crystal  case  functional  remark  initial-state Zn 1s binding-energy shift (relative to its element's mean in the defect-free film) [eV]  initial-state Zn 1s binding-energy shift (relative to the same atom without the defect) [eV]
amorphous InGaZnO$_{4}$ generated with a cooling rate of 270 K/ps  Zn atom (bonded to 5 O; to 4 O without the defect; 3.69 Å from the defect) at an O vacancy (charge 0; the missing O was bonded to 1 In, 1 Ga and 2 Zn; nearest metals Zn at 1.7 Å, Zn at 1.7 Å, Ga at 1.7 Å, In at 2.4 Å and In at 3.4 Å)  r²SCAN  not checked against measurements; a learned potential made the glass; includes a lasting rearrangement of the glass; with the core hole its sign may differ  -0.27  -0.06